DFT results

HSE06 on r²SCAN geometries predicts that an O atom (neighbours Ga at 1.82 Å (which has 4 O), Zn at 1.87 Å (4 O), Zn at 1.98 Å (4 O); 2.62 Å from the defect) at interstitial H (charge 0; as H on metal; nearest metals Zn at 1.8 Å, Zn at 1.8 Å, Zn at 3.4 Å, Zn at 3.4 Å and Ga at 3.5 Å) in low-density amorphous InGaZnO4 (5.53 g/cm³) (remark: a learned potential made the glass; this form is never the stable one in HSE06) has a Ns↑ − Ns↓ in the atom's PAW sphere of 0.003 electrons and a p spin population ρp inside the atom's PAW sphere of 0.065 electrons.
PBE0-D3(BJ)//ωB97X-D3(BJ) gives gas-phase negative ion formation via e⁻ + GeH2(GeH3) → GeH(GeH3)⁻ + H (remark: not checked against measurements) a thermochemical threshold at 0 K of 0.83 eV.
HSE06 on r²SCAN geometries gives an O atom (bonded to 1 In, 2 Ga and 1 Zn; 3.53 Å from the defect) at interstitial H (charge -1; as a hydroxyl; nearest metals Ga at 2.5 Å, Ga at 2.6 Å, Ga at 2.9 Å, Ga at 3.0 Å and Zn at 3.2 Å) in In-Ga-Zn oxide (amorphous, 1:2:1 metal atomic ratio) (remark: such values missed their lab check; a learned potential made the glass; metals trap two of the electrons, and in HSE06 such forms are almost never as stable as charge +1) a ¹⁷O quadrupolar coupling constant C_Q of -2.63 MHz.
hybrid DFT (HSE06) gives a C interstitial in zinc-blende SiGe [F-43m] (an ordered alloy, charge +1, spin 1/2, about C2v symmetry, nucleus: Si with 4 Ge at 2.38 to 2.40 Å, 5.39 Å from the atom with the most spin, mean of 4 alike) (remark: sensitive to the k-mesh; rough, as it's sensitive to the k-mesh; the isotropic part lacks core polarization) a weakest principal silicon-29 hyperfine coupling of -6.76 MHz, an intermediate-magnitude principal value of the ²⁹Si hyperfine tensor of -7.20 MHz and a largest-magnitude principal component of A(²⁹Si) of -12.0 MHz.
r²SCAN+SOC + Boltzmann transport with a constant mean free path gives Li4Ba3Sn8 [C2/m] (crystal structure from r²SCAN, cell edges b, c, a in order of increasing length) (remark: the same calculation in r2SCAN missed its lab check; so anisotropic that a polycrystal's value can lie far from the mean) an apparent carrier concentration from the magnitude of the mean Hall coefficient at 295 K of 0.176 ×10²² cm⁻³ and a ratio of Hall mobility to mean free path (in nm) at 295 K of 4.12 cm2/V·s.
r²SCAN-D4/SMD//B3LYP-D4 with 12 explicit outer waters predicts that the aqueous equilibrium [Ir(H2O)6]³⁺ + NH2OH ⇌ [Ir(NH2OH)(H2O)5]³⁺ + H2O (ligand, in any protonation state: hydroxylamine) (remark: the same calculation in ωB97M-V/SMD missed its lab check; the method's mean absolute error on like measurements is 1.9 log units) has a decadic logarithm of the complexation constant at 25 °C of 11.8.
r²SCAN-D4//ωB97X-D3(BJ) predicts that the gas-phase dissociative ionization e⁻ + TiMeCl2 → TiMeCl⁺ + Cl + 2 e⁻ (remark: not checked against measurements) has a thermochemical threshold at 0 K of 12.19 eV.
r²SCAN+rVV10 gives tetrakis(dimethylamido)hafnium adsorbed on a full inhibitor layer of chlorotrimethylsilane (bound by SiMe3Cl + H* → SiC3H9* + HCl; 2.5 per nm²), less one molecule per cell, on amorphous HfO2 with 6.7 OH/nm² (in-plane cell area 1.19 nm²) (remark: one patch of a glass that a learned potential made) a shortest distance from the molecule's H to the surface's Hf of 2.71 Å, a precursor Hf height relative to the top of the undisturbed layer (highest heavy atom) of -0.5 Å and a net QTAIM (Bader) charge of the adsorbed species of 0.01 e.
DLPNO-CCSD(T)/CBS//B3LYP-D4 plus ωB97M-V/SMD solvation gives the conversion of NH3 and Si(OH)2(OSiH3)2 to Si(OH)2(NH2)(OSiH3) and SiH3(OH) in an aqueous medium (undissociated solutes at 1 mol L⁻¹ in pure water, no explicit solvent molecules) (remark: checked against only a few measurements) a free-energy change ΔG from reactants to products at 25 °C of 53.1 kJ mol⁻¹.
r²SCAN-D4//ωB97X-D3(BJ) gives the gas-phase ion-pair formation e⁻ + ZnEt(OEt) → ZnEt⁺ + OEt⁻ + e⁻ (remark: not checked against measurements) a thermochemical threshold at 0 K of 9.07 eV.
B2GP-PLYP-D3(BJ)//ωB97X-D3(BJ) gives gaseous OsS3 (name: osmium trisulfide) (remark: not checked against measurements; spin-contaminated) an adiabatic ionization energy (AIE) of 9.61 eV.
scalar-relativistic ωB97M-V gives an isolated neutral Kr–Ta atom pair (lowest-energy electronic solution found, vs. two non-interacting atoms) (remark: not checked against measurements) an interaction energy at a separation of 0.35 Å of 8959.7 eV, an interaction energy at a separation of 0.4 Å of 6123.1 eV, an interaction energy at a separation of 0.45 Å of 4320.4 eV, an interaction energy at a separation of 0.5 Å of 3100.6 eV, an interaction energy at a separation of 0.6 Å of 1624.1 eV and an interaction energy at a separation of 0.7 Å of 911.7 eV.
transition-state theory on r²SCAN+rVV10 gives the reaction BCl3(g) → BCl2* + Cl* (dissociative adsorption; BCl2 goes to the Si rest atom and Cl to the Si adatom) at an adatom and the nearest rest atom (bare Si and bare Si) on clean Si(111)-2×2 with adatoms (A_cell = 1.54 nm²) (remark: this method missed its lab check on barriers) a lg(k/s⁻¹) for passage over the barrier from the adsorbed state at 400 °C of 11.0, a lg(k/s⁻¹) for passage over the barrier from the adsorbed state at 600 °C of 11.3, a lg(k/s⁻¹) for passage over the barrier from the adsorbed state at 800 °C of 11.6 and a lg(k/s⁻¹) for passage over the barrier from the adsorbed state at 1000 °C of 11.7.
transition-state theory on r²SCAN+rVV10 gives the reaction Mo(CO)6 → MoC6O6* (in which its C bonds to the surface's O) on monoclinic ZrO2(-111), hydroxylated (4.5 bridging OH per nm²) (1.33 nm² surface unit cell, gas-phase pressure of 10 Pa) (remark: this method missed its lab check on sticking probabilities; the product can fall back, so it assumes a further step that takes 1 s; with estimated vibrations) a lg(r_net / s⁻¹) per site, competing pathways excluded, T = 150 °C of -6.3, a lg(r_net / s⁻¹) per site, competing pathways excluded, T = 250 °C of -7.7, a lg(r_net / s⁻¹) per site, competing pathways excluded, T = 350 °C of -8.6 and a lg(r_net / s⁻¹) per site, competing pathways excluded, T = 450 °C of -9.3.
hybrid DFT (HSE06) predicts that a silicon dangling bond with back bonds to two oxygen atoms and one silicon atom near the interface of SiO2 with Si0.75Ge0.25(110) strained to match the silicon lattice (1.4 Å into the amorphous SiO2 from interface 1, total charge +1, reaction: Si-H + H on an anion → bare Si + H2) (remark: one path at one site in one model; this method missed its lab check) has an energy of the initial configuration referenced to the lone neutral dangling bond, a free H2 molecule and a hole at the Si0.75Ge0.25 VBM of -0.50 eV, a transition state (TS) energy with the zero set at the non-interacting neutral dangling bond, gas-phase H2 and Si0.75Ge0.25 valence-band-edge hole of -0.06 eV and an energy of the final state with respect to the bare neutral dangling bond, a free H2 molecule and a hole at the Si0.75Ge0.25 valence band maximum of -0.39 eV.
ωB97M-V//ωB97X-D3(BJ) predicts that ClO2⁺ → O⁺ + ClO in the gas phase (remark: not checked against measurements) has a ΔE of dissociation at 0 K of 5.67 eV.